{"formula": "monoclinic HfO2", "case": "Te_O center, 4-fold Hf-coordinated O site, mean distance 2.20 Å, total magnetic moment 1 μB for q = +3 and 0 μB for q = +2, metastable configuration for q = +2", "xc": "DD-r2SCAN", "remark": "it has rearranged away from the named sites; one charge is never the lowest (negative U); such values missed their lab check", "E_em for electron capture at q = +3 (vertical, if radiative) [eV]": 2.37, "vertical photoionization energy for electron emission from charge state +2 [eV]": 4.99}